Computed values

Formula  Symmetry  System  Method  Remark  Result
a free-standing (111) film of 5 cation layers cut from non-polar orthorhombic (Pbcn) HfO2  -  indexed on a 4.9 × 5.7 × 5.2 Å cell, at -3% biaxial strain, bare  PBEsol in Quantum ESPRESSO on r2SCAN+rVV10 geometries  not checked against measurements; it may have no barrier to the lower form; only metastable  surface energy γ (mean of both faces, relative to the equally strained crystal) 1.34 J/m2
Ge(100)-(2×1), with one H on each dimer atom  -  band of the rock of CH2 bonded to C and N (mixed with the rock of CH3 bonded to C; one mode per cell) at the reacting site after the step Ge-H* + Hf(NEtMe)4 → Ge-NEtMe* + HfH(NEtMe)3, 1.3 nm² cell  PBEsol  not checked against measurements; the product may have lower forms  out-of-plane IR intensity per cell 0.9 km/mol
one Cs atom on a free-standing octahedral (1T) HfS<sub>2</sub> monolayer missing one S atom from the upper face and a nearest S atom from the lower face  -  -  HSE06+rVV10 on r2SCAN+rVV10 geometries  not checked against measurements  through-sheet diffusion barrier from where the atom lands 3.73 eV
inward hopping of N at the Si termination of TaSi<sub>2</sub>(10-12)  -  weakest-bound atom of a 4.9 atoms/nm² N adlayer (5 per supercell), from its preferred adsorption site to its preferred subsurface site in the top 2.15 Å, others still adsorbed  r2SCAN+rVV10 + harmonic transition-state theory on rescaled rev-vdW-DF2 geometries and vibrations  not checked against measurements  log10 k (k in s⁻¹) at 200 °C 1.8; log10 k (k in s⁻¹) at 300 °C 3.8; log10 k (k in s⁻¹) at 400 °C 5.2
tetragonal BaTiO<sub>3</sub>  -  Ag interstitial  G0W0 from r2SCAN + r2SCAN relaxation energies  the perfect host is probably unstable at 0 K; a lower state may be missing; less sure for a partly filled d or f shell; the host's gap is unsure; not converged with the cell's size; not checked against measurements  (3+/2+) CTL above the VBM 1.14 eV; (2+/1+) CTL above the VBM 1.68 eV
fluorinated wurtzite ZnO(10-10) slab, 11.9 F per nm²  -  surface Zn atom (bonded to 2 O and F, and to F of the adsorbate; 2.7 Å below the adsorbate-free surface's top heavy atom) beside reacted WF6 (split into F5W (on O and Zn) and F (on Zn)), 0.75 nm⁻² coverage  r2SCAN on r2SCAN+rVV10 geometries  the surface is metastable, as it has a lower form; other products may be lower  initial-state Bader charge of Zn (no core hole) 1.35 e; Bader charge on core-ionised Zn, counting the hole's positive charge 1.96 e
β-Si<sub>3</sub>N<sub>4</sub>(0001) with NH<sub>2</sub> and NH coverages of 6.0 and 6.0 nm⁻²  -  band of the symmetric N-H stretch of weakly hydrogen-bonded NH2 bonded to Si (one mode per cell) at the reacting site before the step N-H* + SiCl4 → N-SiCl3* + HCl, cell covering 1.5 square nanometres  PBEsol  not checked against measurements; rough, from few k-points  integrated IR absorption intensity per cell, summed over both in-plane polarisations 230 km/mol
Ni2Al3  P-3m1  Cu migration by the vacancy mechanism, on Ni's site, paired with a vacancy of Ni  RPBE on r2SCAN geometries  the same calculation in r2SCAN missed its lab check  diffusion activation energy at constant vacancy concentration 2.50 eV
polar tetragonal (P4mm) KNbO<sub>3</sub>(001) slab between the (001) faces of two short-circuited rhodium electrodes  -  monodomain ferroelectric of 16 cation planes, NbO<sub>2</sub> facing the bottom electrode and KO the top, fcc Rh epitaxially strained to it, atomically sharp interfaces, up-polarized after the down state reversed spontaneously  PBEsol on r2SCAN+rVV10 geometries  the same calculation in HSE06 missed its lab check; a band edge is near the Fermi level in r2SCAN+rVV10, so carriers may spill into the film  n-type Schottky barrier with polarisation pointing away from the interface 0.08 eV; electron SBH at the interface on the head side of the polarization vector -0.04 eV; p-type Schottky barrier with polarisation pointing away from the interface 1.48 eV; hole barrier Φ<sub>h</sub> at the interface with positive bound polarization charge 1.59 eV
amorphous indium gallium oxide with an atomic In:Ga ratio of 1:1  -  Ga atom (bonded to 4 O at 1.85 to 1.89 Å), sample 7, generated by quenching, no defect introduced  r2SCAN with semicore states  such values missed their lab check; a learned potential made the glass  NQCC C_Q for Ga-71 -11.7 MHz
interstitial carbon near the interface between nitrided SiO<sub>2</sub> and 4H-SiC(11-20)  -  0.1 Å into the amorphous SiO2 from interface 2, bonded to 1 H + 1 N + 1 Si at charge +2, bonded to 1 O + 2 Si at charge -2, Fermi level at the VBM of 4H-SiC, against graphite  HSE06  one site in one model; the defect moves or rebonds away from this site; not checked against measurements  formation energy, charge state +2 2.85 eV; formation energy, charge state +1 3.06 eV; formation energy, charge state 0 3.29 eV
pristine anatase TiO<sub>2</sub>(101)  -  surface Ti atom (bonded to 5 O, and to I of the adsorbate; 0.6 Å below the adsorbate-free surface's top heavy atom) beside reacted SiH2I2 (split into H2ISi (on O and Ti) and I (on Ti)), 0.86 nm⁻² coverage  PBEsol ΔSCF on r2SCAN+rVV10 geometries  its lab check passed, but had no case like this; other products may be lower; less sure for a transition metal in a compound  binding energy offset of the titanium 2p3/2 photoemission peak from the substrate's own peak -0.20 eV
step CH<sub>3</sub>CH<sub>2</sub>I* → CH<sub>2</sub>CH<sub>2</sub>I* + H* on DMPD-precovered Ru(0001) (1.3 DMPD/nm²)  -  1.59 nm² cell, dmpd: 2,4-dimethylpentadienyl  r2SCAN+rVV10//rev-vdW-DF2  the same calculation in rev-vdW-DF2 missed its lab check on clean surfaces' barriers; the saddle is mainly another motion than the bond's breaking; a reactant or product has no intact minimum; the clean surface's cell may differ in width; the clean surface's value is doubtful; further bonds break past the saddle  coverage-induced shift of the transition-state energy from its clean-surface value, both relative to the gas phase 0.21 eV
P42/nmc-phase HfO<sub>2</sub> whose cation sites are 6.25% Lu and whose O sites are 1.56% vacant, the vacancies compensating the dopant  -  epitaxially strained to the (111) plane of the polar phase at +2% biaxial strain, in its own lowest-energy orientation, single Hf<sub>30</sub>Lu<sub>2</sub>O<sub>63</sub> SQS  HSE06 on r2SCAN+rVV10 geometries  not checked against measurements; the tetragonal cell is distorted, and is tetragonal only on average  calculated band gap E<sub>g</sub> (counting any defect levels) 5.91 eV
AlN  -  C substituting for Al, charge 0, Cs symmetry, local vibrational mode: the 3rd highest of 3, mostly of atoms other than the defect's C, in a phonon gap  r2SCAN  -  fractional contribution to the mode's kinetic energy from the larger contributor of 2 nitrogen atoms 1.50 Å from the defect's carbon 0.40; mode kinetic energy fraction on N at 1.50 Å from the defect C atom (lower value of 2 such neighbors) 0.22; fractional contribution to the mode kinetic energy from an Al atom in the neighbourhood of the defect 0.13
dissociation of adsorbed AlI<sub>3</sub> into adsorbed AlI<sub>2</sub> and I on the Cl-covered, Al-terminated Al<sub>3</sub>Ta(110) surface (8.6 Cl nm⁻²)  -  1.4 nm² of surface per periodic cell  r2SCAN+rVV10//rev-vdW-DF2  the same calculation in rev-vdW-DF2 missed its lab check on clean surfaces' barriers; the layer has a lower arrangement that the search missed; the surface itself rearranges; counts from the reactant's rearranged layer; may include a further rebuilding of the surface; it binds differently on the clean surface  coverage-induced shift of the transition-state energy from its clean-surface value, both relative to the gas phase 2.88 eV